- Sn4P5N3 (space group R3): OFR2 calculated electronic band gap 0.0 eV
- WCu (space group Pmma, No. 51): HSE06 hybrid DFT calculated electronic band gap 0.0 eV
- Ta4Ag (space group I4/m, No. 87): r²SCAN+SOC calculated electronic band gap 0.0 eV
- Ni2MoS2Se4 (space group P3m1, No. 156): HSEsol calculated electronic band gap 0.0 eV
- YRu (space group Pm-3m, No. 221), -1.5% strain applied along the [111] axis: r2SCAN meta-GGA calculated electronic band gap 0.0 eV
- TaTi2Si2C5 (space group P3m1, No. 156): AM05 calculated electronic band gap 0.0 eV
- AuGaSe2 (space group P-4m2, No. 115): r2SCAN meta-GGA calculated electronic band gap 0.0 eV
- Bi2SbSe4 (space group Imma, No. 74), at the lattice parameters of Bi2SbTe4: DFT-LDA calculated electronic band gap 0.0 eV
- Cd3ZnSeTe3 (space group P3m1, No. 156): r²SCAN0 calculated electronic band gap 2.2 eV
- Be2Si2P3As (space group Fmm2, No. 42), P1 ordering, 67% unlike pairs: HSE06 hybrid DFT calculated electronic band gap 1.5 eV
- In2GaSe2S (space group P3m1, No. 156): HSE06+D3 calculated electronic band gap 1.5 eV
- BSb (space group P42/mnm, No. 136), +3.6% [110]/[001] shear strain: SOGGA11-X calculated electronic band gap 2.7 eV
- orpiment (As2S3), under biaxial strain of -1% in the (010) plane: r²SCAN0 calculated electronic band gap 3.6 eV; vs observed: unstrained As2S3 (monoclinic, P21/c): band gap = 2.5 eV
- Sc3HfCo4 (space group Pmmm, No. 47), under biaxial strain of +0.75% in the (001) plane: r2SCAN meta-GGA calculated electronic band gap 0.0 eV
- La3Au3Sb2AsH3 (space group R3, No. 146): TASK calculated electronic band gap 0.7 eV
- Pt2TiTeSe5 (space group Cm, No. 8): DFT (PBEsol) calculated electronic band gap 0.0 eV
- Ba2Al3FeO8 (space group P3, No. 143): HISS calculated electronic band gap 5.8 eV
- La2Au3Al4Ge (space group P-4m2, No. 115): HSE12+SOC calculated electronic band gap 0.0 eV
- HgS (space group P42/mnm, No. 136): HSE06 hybrid DFT calculated electronic band gap 0.5 eV; vs observed: HgS (red HgS, P3121): band gap = 2.1 eV
- ZnSiP2 (space group Pna21): DFT (PBEsol) calculated electronic band gap 1.3 eV; vs observed: ZnSiP2 (chalcopyrite, I-42d): band gap = 2.07 eV (pseudodirect)
- Ni4Pd3In3 (space group P2/m, No. 10): HISS calculated electronic band gap 0.0 eV
- ScInTe3 (space group Cmc21, No. 36): r²SCANh calculated electronic band gap 1.2 eV
- SrMg2V2O8 (space group R3m, No. 160): PBE0 calculated electronic band gap 5.2 eV
- Ta4Mo2C3 (space group P3m1, No. 156), at the lattice parameters of Ta4Cr2C3: HISS+SOC calculated electronic band gap 0.0 eV